DFT-LDA gives rhombohedral Bi1 Cs2 I6 In1(10-10) (R-3) (film thickness 5.1 Å) a calculated smallest direct gap of 1.174 eV.

HSE06 hybrid DFT predicts that Cd2HgS2Te (I-4m2) has a calculated smallest direct gap of 0.973 eV and a hole mass (harmonic mean over directions) of 0.234 m_e.

HISS gives the (110) surface of Hg2SSe (I-42d) (10.6 Å film) a calculated smallest direct gap of 1.421 eV.

HISS predicts that tetragonal Hg1 Si1 Te4 Tl2 (I-42m) has a calculated smallest direct gap of 0.949 eV and a hole mass (harmonic mean over directions) of 0.363 m_e.

HISS gives a thin (100)-oriented layer of Al1 In1 O3 (approximately 10 Å thick, indexed in the ordered unit cell, with S on the outermost O sites) a calculated smallest direct gap of 3.373 eV.

DFT (PBEsol) gives the (110) surface of Sr3BeN2O (P4/mmm) (13.2 Å film) a calculated smallest direct gap of 1.020 eV.

HSE06 hybrid DFT predicts that hexagonal Ba3 Cr1 N3(0001) (P6_3/m) (film thickness 5.4 Å) has a calculated smallest direct gap of 0.588 eV.

HSE06 hybrid DFT predicts that trigonal Mg1 S3 Sr2(10-10) (P-3m1) (film thickness 14.0 Å) has a calculated smallest direct gap of 2.650 eV.

GW (G0W0@PBEsol) predicts that monoclinic ordered In0.25Al0.75P(0 1 0) (Cm) (film thickness 3.9 Å) has a calculated smallest direct gap of 3.806 eV.

HSE06+D3(BJ) predicts that a 2D slab of monoclinic Bi1 In3 Sb2 Te9 (Cm) (2L) has a calculated smallest direct gap of 0.755 eV.

DFT (PBEsol) predicts that trigonal As2 Cd2 Ra1(11-20) (P-3m1) (film thickness 6.8 Å) has a calculated smallest direct gap of 0.147 eV.

HISS+SOC predicts that trigonal C4 Mo2 Si1 Zr1(11-20) (P3m1) (film thickness 6.8 Å) (remark: doubtful) has a calculated smallest direct gap of 0.501 eV.